{"formula": "CaSb4Te7", "sg": "P-3m1", "xc": "r2SCAN+rVV10", "mean Bader basin volume (Ca) [Å³]": 14.6, "mean Bader basin volume (Sb) [Å³]": 25.8, "mean Bader basin volume (Te) [Å³]": 39.5}
{"formula": "monoclinic Rb3K2InI6", "sg": "C2/m, #12", "xc": "r2SCAN+rVV10", "mean Bader basin volume (Rb) [Å³]": 30.4, "mean Bader basin volume (K) [Å³]": 23.1, "mean Bader basin volume (In) [Å³]": 33.9, "mean Bader basin volume (I) [Å³]": 61.7}